Computed values

monoclinic Sc₂Se₂S [C2/m, #12], valence-band holes by r²SCAN+SOC (remark: The undoped crystal's own electrons and holes change the coefficient by 10 μV/K or more up to 10¹⁸ per cm³ at 900 K, and the second set's often at heavier doping and lower temperature too. Those values hang on the gap, and on giving electrons and holes the same relaxation time. r2SCAN usually makes a gap too narrow. HSE06 gives these bands a gap of 1.41 eV) => absolute Seebeck coefficient S(T = 900 K) at doping level N = 1e+18 cm⁻³ 436 μV/K, absolute Seebeck coefficient S(T = 900 K) at doping level N = 1e+19 cm⁻³ 414 μV/K, absolute Seebeck coefficient S(T = 900 K) at doping level N = 1e+20 cm⁻³ 229 μV/K, absolute Seebeck coefficient S(T = 900 K) at doping level N = 1e+21 cm⁻³ 98 μV/K